LuScP2O8 (I-4m2) was studied in HSEsol (remark: doubtful: it includes the strain energy of another functional's geometry), where its excess enthalpy over a mechanical mixture of I41/amd LuPO4 and I41/amd ScPO4 equals 11.22 meV/atom.